Calculated properties

We ran DFT-HSE06 on BeSeTe4Zn4 (Imm2, no. 44) (biaxial ε_∥ = +0.75%, (001) plane) and found that its calculated VBM–CBM gap is 2.32 eV.

We ran HISS on CaCuGaSr (Amm2, no. 38) and found that its calculated VBM–CBM gap is 0.00 eV.

We ran r2SCAN+SOC on SiY2 (Cmcm, no. 63) and found that its average volume per atom is 26.1 Å³ per atom.

When CaClNaSe (R3m, no. 160) is calculated with MS2, the electron effective mass is 0.38 m_e.

We ran DFT-r2SCAN on AlIrMo4Nb2 (Pm, no. 6) and found that its near-Fermi-level density of states (DOS, window half-width ≈ 0.2 eV) is 1.092 states/eV per atom.

When C4GeSi4Ta (Cm, no. 8) is calculated with PET-OMat-S (machine-learned potential), the incompressibility is 160 GPa.

When I2Sr (P-62m, no. 189) (using the BaI2 cell parameters) is calculated with DFT-HSE06, the calculated minimum direct energy gap is 3.944 eV.

When AgCu5 (P4/mmm, no. 123) (pressure: 20 GPa) is calculated with DFT-PBEsol, the average volume per atom is 11.1 Å³ per atom.

When CaSe3TeZn3 (R3m, no. 160) is calculated with r2SCAN+D3(BJ)-ATM, the reciprocal of the direction-averaged inverse hole effective mass is 0.318 m_e.

We ran DFT-HSE06 on HfAgCu (P4/nmm) (remark: without LO-TO splitting) and found that its top zone-centre optical mode is 186 cm^-1.

We ran DSH on Br6Na2PbSr (R3, no. 146) and found that its calculated minimum direct energy gap is 6.141 eV.

We ran DFT (LDA) on GeO4V (I-4, no. 82) (-3% [001] uniaxial strain, lateral dimensions fixed) and found that its net magnetic moment μ is 0.17 μB/atom.